Computed values

tetragonal LaOs2Si2 [I4/mmm, tetragonal], structure optimized with r2SCAN; r2SCAN + Boltzmann transport with a constant relaxation time (remark: this method missed its lab check on Hall coefficients for a constant mean free path; so anisotropic that a polycrystal's value can lie far from the mean); ordinary Hall coefficient R0 at 295 K in a weak field parallel to a (negative for electron-like carriers) 4.11 ×10⁻¹⁰ m³/C; low-field ordinary Hall coefficient RH at 295 K for B ∥ c 4.05 ×10⁻¹⁰ m³/C; low-field ordinary Hall constant at 295 K, averaged over field directions (positive if hole-like) 4.09 ×10⁻¹⁰ m³/C
rocksalt yttrium monosulphide, structure optimized with r2SCAN; r2SCAN + Boltzmann transport with a constant relaxation time (remark: this method missed its lab check on Hall coefficients for a constant mean free path); ordinary low-field Hall coefficient RH at 295 K (negative for electrons) -2.23 ×10⁻¹⁰ m³/C
tetragonal SrIn4 [I4/mmm, tetragonal], structure optimized with r2SCAN; PBEsol + Boltzmann transport with a constant relaxation time (remark: the same calculation in r2SCAN missed its lab check on Hall coefficients for a constant mean free path; so anisotropic that a polycrystal's value can lie far from the mean); ordinary Hall coefficient R0 at 295 K in a weak field parallel to a (negative for electron-like carriers) -1.46 ×10⁻¹⁰ m³/C; low-field ordinary Hall coefficient RH at 295 K for B ∥ c 8.06 ×10⁻¹⁰ m³/C; low-field ordinary Hall constant at 295 K, averaged over field directions (positive if hole-like) 1.72 ×10⁻¹⁰ m³/C
hexagonal BaPt5 [P6/mmm, hexagonal], structure optimized with r2SCAN; r2SCAN with spin–orbit coupling + Boltzmann transport with a constant relaxation time (remark: the same calculation in r2SCAN missed its lab check on Hall coefficients for a constant mean free path; the mean Hall coefficient's sign depends on the scattering that is assumed; may not be converged); ordinary Hall coefficient R0 at 295 K in a weak field parallel to a (negative for electron-like carriers) 0.125 ×10⁻¹⁰ m³/C; low-field ordinary Hall coefficient RH at 295 K for B ∥ c 2.38 ×10⁻¹⁰ m³/C; low-field ordinary Hall constant at 295 K, averaged over field directions (positive if hole-like) 0.877 ×10⁻¹⁰ m³/C
cubic ScRh3 [Pm-3m, cubic], structure optimized with r2SCAN; r2SCAN with spin–orbit coupling + Boltzmann transport with a constant relaxation time (remark: the same calculation in r2SCAN missed its lab check on Hall coefficients for a constant mean free path; the mean Hall coefficient's sign depends on the scattering that is assumed); ordinary low-field Hall coefficient RH at 295 K (negative for electrons) 1.58 ×10⁻¹⁰ m³/C
rhombohedral ScRh3Si7 [R-3c, rhombohedral], structure optimized with r2SCAN; HSE06 + Boltzmann transport with a constant relaxation time (remark: the same calculation in r2SCAN missed its lab check on Hall coefficients for a constant mean free path; the mean Hall coefficient's sign depends on the scattering that is assumed; so anisotropic that a polycrystal's value can lie far from the mean); ordinary Hall coefficient R0 at 295 K in a weak field parallel to a (negative for electron-like carriers) 6.86 ×10⁻¹⁰ m³/C; low-field ordinary Hall coefficient RH at 295 K for B ∥ c -5.59 ×10⁻¹⁰ m³/C; low-field ordinary Hall constant at 295 K, averaged over field directions (positive if hole-like) 2.71 ×10⁻¹⁰ m³/C
hexagonal YPtIn [P-62m, hexagonal], structure optimized with r2SCAN; LAK + Boltzmann transport with a constant mean free path (remark: the same calculation in r2SCAN missed its lab check; so anisotropic that a polycrystal's value can lie far from the mean); ordinary Hall coefficient R0 at 295 K in a weak field parallel to a (negative for electron-like carriers) 2.36 ×10⁻¹⁰ m³/C; low-field ordinary Hall coefficient RH at 295 K for B ∥ c 9.32 ×10⁻¹⁰ m³/C; low-field ordinary Hall constant at 295 K, averaged over field directions (positive if hole-like) 4.68 ×10⁻¹⁰ m³/C
YPdZn [P-62m], r2SCAN structure; LAK + Boltzmann transport with a constant mean free path (remark: the same calculation in r2SCAN missed its lab check; a component's sign depends on the scattering that is assumed; so anisotropic that a polycrystal's value can lie far from the mean); ordinary Hall coefficient R0 at 295 K in a weak field parallel to a (negative for electron-like carriers) -2.02 ×10⁻¹⁰ m³/C; low-field ordinary Hall coefficient RH at 295 K for B ∥ c -0.128 ×10⁻¹⁰ m³/C; low-field ordinary Hall constant at 295 K, averaged over field directions (positive if hole-like) -1.39 ×10⁻¹⁰ m³/C
monoclinic Sc3RuC4 [C2/m, monoclinic], r²SCAN geometry, b < c < a setting; r2SCAN with spin–orbit coupling + Boltzmann transport with a constant mean free path (remark: the same calculation in r2SCAN missed its lab check; the mean Hall coefficient's sign depends on the scattering that is assumed; so anisotropic that a polycrystal's value can lie far from the mean); low-field ordinary Hall constant at 295 K, averaged over field directions (positive if hole-like) 0.279 ×10⁻¹⁰ m³/C
cubic LaAg2In [Fm-3m, cubic], structure optimized with r2SCAN; r2SCAN + Boltzmann transport with a constant mean free path (remark: this method missed its lab check; the lattice has imaginary phonons at 295 K in one or more functionals); ordinary low-field Hall coefficient RH at 295 K (negative for electrons) 3.83 ×10⁻¹⁰ m³/C
cubic CuAu3 [Pm-3m, cubic], structure optimized with r2SCAN; PBEsol + Boltzmann transport with a constant relaxation time (remark: the same calculation in r2SCAN missed its lab check on Hall coefficients for a constant mean free path); ordinary low-field Hall coefficient RH at 295 K (negative for electrons) -0.672 ×10⁻¹⁰ m³/C
pyrite-type rhodium diselenide, structure optimized with r2SCAN; r2SCAN with spin–orbit coupling + Boltzmann transport with a constant relaxation time (remark: the same calculation in r2SCAN missed its lab check on Hall coefficients for a constant mean free path); ordinary low-field Hall coefficient RH at 295 K (negative for electrons) -2.33 ×10⁻¹⁰ m³/C
orthorhombic BaSn [Cmcm, orthorhombic], r2SCAN-optimized geometry with lattice parameters c < a < b; LAK + Boltzmann transport with a constant relaxation time (remark: the same calculation in r2SCAN missed its lab check on Hall coefficients for a constant mean free path; the mean Hall coefficient's sign depends on the scattering that is assumed; so anisotropic that a polycrystal's value can lie far from the mean); ordinary Hall coefficient R0 at 295 K in a weak field parallel to a (negative for electron-like carriers) 50.3 ×10⁻¹⁰ m³/C; ordinary Hall effect (OHE) coefficient in a weak b-axis magnetic field at 295 K (negative for electrons) 181 ×10⁻¹⁰ m³/C; low-field ordinary Hall coefficient RH at 295 K for B ∥ c 46.9 ×10⁻¹⁰ m³/C; low-field ordinary Hall constant at 295 K, averaged over field directions (positive if hole-like) 92.8 ×10⁻¹⁰ m³/C
Li2RhAl [F-43m], r2SCAN structure; PBEsol + Boltzmann transport with a constant mean free path (remark: the same calculation in r2SCAN missed its lab check; the mean Hall coefficient's sign depends on the scattering that is assumed); ordinary low-field Hall coefficient RH at 295 K (negative for electrons) -0.244 ×10⁻¹⁰ m³/C
rhombohedral InMo6S8 [R-3, rhombohedral], structure optimized with r2SCAN; PBEsol + Boltzmann transport with a constant relaxation time (remark: the same calculation in r2SCAN missed its lab check on Hall coefficients for a constant mean free path; the mean Hall coefficient's sign depends on the scattering that is assumed); ordinary Hall coefficient R0 at 295 K in a weak field parallel to a (negative for electron-like carriers) -5.28 ×10⁻¹⁰ m³/C; low-field ordinary Hall coefficient RH at 295 K for B ∥ c -5.96 ×10⁻¹⁰ m³/C; low-field ordinary Hall constant at 295 K, averaged over field directions (positive if hole-like) -5.50 ×10⁻¹⁰ m³/C
tetragonal CsAgCl3 [I4/mmm, tetragonal], structure optimized with r2SCAN; r2SCAN + Boltzmann transport with a constant relaxation time (remark: this method missed its lab check on Hall coefficients for a constant mean free path; without dispersion, so weakly bound layers or chains may lie too far apart; the mean Hall coefficient's sign depends on the scattering that is assumed; so anisotropic that a polycrystal's value can lie far from the mean); ordinary Hall coefficient R0 at 295 K in a weak field parallel to a (negative for electron-like carriers) 27.2 ×10⁻¹⁰ m³/C; low-field ordinary Hall coefficient RH at 295 K for B ∥ c -30.4 ×10⁻¹⁰ m³/C; low-field ordinary Hall constant at 295 K, averaged over field directions (positive if hole-like) 8.00 ×10⁻¹⁰ m³/C
tetragonal LiRhSn4 [I4/mcm, tetragonal], structure optimized with r2SCAN; HSE06 + Boltzmann transport with a constant mean free path (remark: the same calculation in r2SCAN missed its lab check; a component's sign depends on the scattering that is assumed; may not be converged; so anisotropic that a polycrystal's value can lie far from the mean); ordinary Hall coefficient R0 at 295 K in a weak field parallel to a (negative for electron-like carriers) -4.41 ×10⁻¹⁰ m³/C; low-field ordinary Hall coefficient RH at 295 K for B ∥ c 5.77 ×10⁻¹⁰ m³/C; low-field ordinary Hall constant at 295 K, averaged over field directions (positive if hole-like) -1.02 ×10⁻¹⁰ m³/C
NaCl-type mercury(II) telluride, structure optimized with r2SCAN; HSE06 + Boltzmann transport with a constant mean free path (remark: the same calculation in r2SCAN missed its lab check; without dispersion, so weakly bound layers or chains may lie too far apart; the lattice has imaginary phonons at 295 K in one or more functionals; the mean Hall coefficient's sign depends on the scattering that is assumed); ordinary low-field Hall coefficient RH at 295 K (negative for electrons) 2.48 ×10⁻¹⁰ m³/C
tetragonal Rh3P2 [P-4m2, tetragonal], structure optimized with r2SCAN; PBEsol + Boltzmann transport with a constant relaxation time (remark: the same calculation in r2SCAN missed its lab check on Hall coefficients for a constant mean free path; the lattice has imaginary phonons at 295 K in one or more functionals); ordinary Hall coefficient R0 at 295 K in a weak field parallel to a (negative for electron-like carriers) 0.007 ×10⁻¹⁰ m³/C; low-field ordinary Hall coefficient RH at 295 K for B ∥ c -0.617 ×10⁻¹⁰ m³/C; low-field ordinary Hall constant at 295 K, averaged over field directions (positive if hole-like) -0.201 ×10⁻¹⁰ m³/C
C15 CaPd2, structure optimized with r2SCAN; LAK + Boltzmann transport with a constant relaxation time (remark: the same calculation in r2SCAN missed its lab check on Hall coefficients for a constant mean free path); ordinary low-field Hall coefficient RH at 295 K (negative for electrons) -1.06 ×10⁻¹⁰ m³/C
D022 tantalum trialuminide, structure optimized with r2SCAN; r2SCAN with spin–orbit coupling + Boltzmann transport with a constant mean free path (remark: the same calculation in r2SCAN missed its lab check; the mean Hall coefficient's sign depends on the scattering that is assumed); ordinary Hall coefficient R0 at 295 K in a weak field parallel to a (negative for electron-like carriers) -19.6 ×10⁻¹⁰ m³/C; low-field ordinary Hall coefficient RH at 295 K for B ∥ c 47.2 ×10⁻¹⁰ m³/C; low-field ordinary Hall constant at 295 K, averaged over field directions (positive if hole-like) 2.71 ×10⁻¹⁰ m³/C
orthorhombic YPdGe [Imm2, orthorhombic], r2SCAN-optimized geometry with lattice parameters a < c < b; LAK + Boltzmann transport with a constant mean free path (remark: the same calculation in r2SCAN missed its lab check; so anisotropic that a polycrystal's value can lie far from the mean); ordinary Hall coefficient R0 at 295 K in a weak field parallel to a (negative for electron-like carriers) 2.04 ×10⁻¹⁰ m³/C; ordinary Hall effect (OHE) coefficient in a weak b-axis magnetic field at 295 K (negative for electrons) 6.74 ×10⁻¹⁰ m³/C; low-field ordinary Hall coefficient RH at 295 K for B ∥ c 6.75 ×10⁻¹⁰ m³/C; low-field ordinary Hall constant at 295 K, averaged over field directions (positive if hole-like) 5.18 ×10⁻¹⁰ m³/C
Zr2Ag [I4/mmm], r2SCAN structure; HSE06 + Boltzmann transport with a constant mean free path (remark: the same calculation in r2SCAN missed its lab check; the mean Hall coefficient's sign depends on the scattering that is assumed); ordinary Hall coefficient R0 at 295 K in a weak field parallel to a (negative for electron-like carriers) 4.39 ×10⁻¹⁰ m³/C; low-field ordinary Hall coefficient RH at 295 K for B ∥ c 1.11 ×10⁻¹⁰ m³/C; low-field ordinary Hall constant at 295 K, averaged over field directions (positive if hole-like) 3.29 ×10⁻¹⁰ m³/C
hexagonal Ba5Ga5Pb [P-6m2, hexagonal], structure optimized with r2SCAN; r2SCAN + Boltzmann transport with a constant mean free path (remark: this method missed its lab check; may not be converged); ordinary Hall coefficient R0 at 295 K in a weak field parallel to a (negative for electron-like carriers) 13.9 ×10⁻¹⁰ m³/C; low-field ordinary Hall coefficient RH at 295 K for B ∥ c -2.03 ×10⁻¹⁰ m³/C; low-field ordinary Hall constant at 295 K, averaged over field directions (positive if hole-like) 8.57 ×10⁻¹⁰ m³/C
orthorhombic BaAg [Pnma, orthorhombic], r²SCAN geometry, b < c < a setting; r2SCAN with spin–orbit coupling + Boltzmann transport with a constant relaxation time (remark: the same calculation in r2SCAN missed its lab check on Hall coefficients for a constant mean free path; the mean Hall coefficient's sign depends on the scattering that is assumed); ordinary Hall coefficient R0 at 295 K in a weak field parallel to a (negative for electron-like carriers) 6.21 ×10⁻¹⁰ m³/C; ordinary Hall effect (OHE) coefficient in a weak b-axis magnetic field at 295 K (negative for electrons) -7.88 ×10⁻¹⁰ m³/C; low-field ordinary Hall coefficient RH at 295 K for B ∥ c 7.86 ×10⁻¹⁰ m³/C; low-field ordinary Hall constant at 295 K, averaged over field directions (positive if hole-like) 2.06 ×10⁻¹⁰ m³/C
cubic LiPt7 [Fm-3m, cubic], structure optimized with r2SCAN; HSE06 + Boltzmann transport with a constant mean free path (remark: the same calculation in r2SCAN missed its lab check; the mean Hall coefficient's sign depends on the scattering that is assumed); ordinary low-field Hall coefficient RH at 295 K (negative for electrons) 0.197 ×10⁻¹⁰ m³/C
HfRhSi [Pnma], r2SCAN structure, axes b < a < c; LAK + Boltzmann transport with a constant mean free path (remark: the same calculation in r2SCAN missed its lab check; a component's sign depends on the scattering that is assumed); ordinary Hall coefficient R0 at 295 K in a weak field parallel to a (negative for electron-like carriers) -0.929 ×10⁻¹⁰ m³/C; ordinary Hall effect (OHE) coefficient in a weak b-axis magnetic field at 295 K (negative for electrons) 1.98 ×10⁻¹⁰ m³/C; low-field ordinary Hall coefficient RH at 295 K for B ∥ c 1.02 ×10⁻¹⁰ m³/C; low-field ordinary Hall constant at 295 K, averaged over field directions (positive if hole-like) 0.690 ×10⁻¹⁰ m³/C
hexagonal LaPdCd [P-62m, hexagonal], structure optimized with r2SCAN; LAK + Boltzmann transport with a constant mean free path (remark: the same calculation in r2SCAN missed its lab check); ordinary Hall coefficient R0 at 295 K in a weak field parallel to a (negative for electron-like carriers) -1.01 ×10⁻¹⁰ m³/C; low-field ordinary Hall coefficient RH at 295 K for B ∥ c -2.03 ×10⁻¹⁰ m³/C; low-field ordinary Hall constant at 295 K, averaged over field directions (positive if hole-like) -1.35 ×10⁻¹⁰ m³/C
Rh7B3 [P63mc], r2SCAN structure; PBEsol + Boltzmann transport with a constant mean free path (remark: the same calculation in r2SCAN missed its lab check); ordinary Hall coefficient R0 at 295 K in a weak field parallel to a (negative for electron-like carriers) -0.376 ×10⁻¹⁰ m³/C; low-field ordinary Hall coefficient RH at 295 K for B ∥ c 2.76 ×10⁻¹⁰ m³/C; low-field ordinary Hall constant at 295 K, averaged over field directions (positive if hole-like) 0.669 ×10⁻¹⁰ m³/C
orthorhombic Rh2Si [Pnma, orthorhombic], at the r2SCAN equilibrium geometry, lattice constants ordered b < a < c; r2SCAN + Boltzmann transport with a constant relaxation time (remark: this method missed its lab check on Hall coefficients for a constant mean free path); ordinary Hall coefficient R0 at 295 K in a weak field parallel to a (negative for electron-like carriers) 0.667 ×10⁻¹⁰ m³/C; ordinary Hall effect (OHE) coefficient in a weak b-axis magnetic field at 295 K (negative for electrons) -2.64 ×10⁻¹⁰ m³/C; low-field ordinary Hall coefficient RH at 295 K for B ∥ c -2.97 ×10⁻¹⁰ m³/C; low-field ordinary Hall constant at 295 K, averaged over field directions (positive if hole-like) -1.65 ×10⁻¹⁰ m³/C
hexagonal Zr5Al4 [P6_3/mcm, hexagonal], structure optimized with r2SCAN; LAK + Boltzmann transport with a constant mean free path (remark: the same calculation in r2SCAN missed its lab check; so anisotropic that a polycrystal's value can lie far from the mean); ordinary Hall coefficient R0 at 295 K in a weak field parallel to a (negative for electron-like carriers) -0.929 ×10⁻¹⁰ m³/C; low-field ordinary Hall coefficient RH at 295 K for B ∥ c 12.2 ×10⁻¹⁰ m³/C; low-field ordinary Hall constant at 295 K, averaged over field directions (positive if hole-like) 3.44 ×10⁻¹⁰ m³/C
cubic perovskite SrNbO3 [Pm-3m, cubic], structure optimized with r2SCAN; HSE06 + Boltzmann transport with a constant relaxation time (remark: the same calculation in r2SCAN missed its lab check on Hall coefficients for a constant mean free path); ordinary low-field Hall coefficient RH at 295 K (negative for electrons) -3.03 ×10⁻¹⁰ m³/C